CaYGa$_{4}$ (#119); r2SCAN meta-GGA; avg. Bader vol. (Ca): 14.4 Å3; avg. Bader vol. (Y): 17.5 Å3; avg. Bader vol. (Ga): 24.4 Å3
Cu$_{7}$Ag (#12); r2SCAN meta-GGA; avg. Bader vol. (Cu): 11.8 Å3; avg. Bader vol. (Ag): 15.0 Å3
TlNb$_{3}$VCl$_{11}$ (#62); r2SCAN+U; avg. Bader vol. (Tl): 33.9 Å3; avg. Bader vol. (Nb): 13.3 Å3; avg. Bader vol. (V): 11.1 Å3; avg. Bader vol. (Cl): 27.3 Å3
Y11Ir4In9 (Cmmm); r2SCAN meta-GGA; avg. Bader vol. (Y): 16.9 Å3; avg. Bader vol. (Ir): 28.6 Å3; avg. Bader vol. (In): 31.6 Å3